DFT results

- isolated slab with 6 metal-atom layers built from bulk P21/c ZrO$_2$ in the (001) orientation, 2×1 cell, bare, 1 Ge_Zr per 54 Å² cell, dopants in the outermost cation layer: one-shot HSE06 on r2SCAN+rVV10 orbitals and geometries (remark: the same calculation in r2SCAN+rVV10 missed its lab check; the doped film is only metastable with the dopants in the middle) segregation energy per Ge atom from the film center, negative if favored -1.322 eV per Ge